- gold indium silver antimonide Au2InAg2Sb (P-4m2): r2SCAN+SOC (remark: doubtful: it includes the strain energy of another functional's geometry) ΔHf -0.07 eV/atom
- cobalt platinum silicide CoPt2Si6 (P-3m1): SCAN ΔHf -0.56 eV/atom
- Fr2Cs3HBr4 (Cm): optPBE-vdW ΔHf -1.67 eV/atom
- Mn5W intermetallic (C2/m): AM05 (remark: doubtful: it includes the strain energy of another functional's geometry) ΔHf 0.10 eV/atom
- copper palladium phosphide CuPdP (P4/nmm): optB86b-vdW (remark: doubtful: it includes the strain energy of another functional's geometry) ΔHf -0.16 eV/atom
- TaZnPtNi intermetallic (I-4m2): DFT-PBEsol ΔHf -0.36 eV/atom
- ScTlSnBr6 (P312): SevenNet-l3i5 (machine-learned potential) ΔHf -1.33 eV/atom
- La2OS2 (Ibam): r2SCAN+D3(BJ)-ATM ΔHf -3.05 eV/atom